DFT results

1. V2WRu9 (space group R3m, No. 160): r2SCAN mean atoms-in-molecules (AIM) charge on V 1.17 e, mean atoms-in-molecules (AIM) charge on W 0.90 e, mean atoms-in-molecules (AIM) charge on Ru -0.36 e
2. Sr2Au4In3Ga (space group P-4m2, No. 115): r2SCAN mean atoms-in-molecules (AIM) charge on Sr 1.45 e, mean atoms-in-molecules (AIM) charge on Au -1.08 e, mean atoms-in-molecules (AIM) charge on In 0.40 e, mean atoms-in-molecules (AIM) charge on Ga 0.24 e
3. Ba3Au3P2 (space group Cmcm, No. 63): r2SCAN+rVV10 mean atoms-in-molecules (AIM) charge on Ba 1.36 e, mean atoms-in-molecules (AIM) charge on Au -0.74 e, mean atoms-in-molecules (AIM) charge on P -0.93 e
4. YSn (space group Cmcm, No. 63): r2SCAN mean atoms-in-molecules (AIM) charge on Y 1.51 e, mean atoms-in-molecules (AIM) charge on Sn -1.51 e
5. Mn2Bi3 (space group R-3c, No. 167): r2SCAN mean atoms-in-molecules (AIM) charge on Mn 0.54 e, mean atoms-in-molecules (AIM) charge on Bi -0.36 e
6. V3Ru (space group Immm): r2SCAN mean atoms-in-molecules (AIM) charge on V 0.52 e, mean atoms-in-molecules (AIM) charge on Ru -1.57 e
7. NdIr2B2 (space group Fddd, No. 70): r2SCAN mean atoms-in-molecules (AIM) charge on Nd 1.70 e, mean atoms-in-molecules (AIM) charge on Ir -0.90 e, mean atoms-in-molecules (AIM) charge on B 0.05 e
8. Rb2K3NpS6 (space group C2/m, No. 12): r2SCAN+rVV10 mean atoms-in-molecules (AIM) charge on Rb 0.80 e, mean atoms-in-molecules (AIM) charge on K 0.82 e, mean atoms-in-molecules (AIM) charge on Np 2.03 e, mean atoms-in-molecules (AIM) charge on S -1.01 e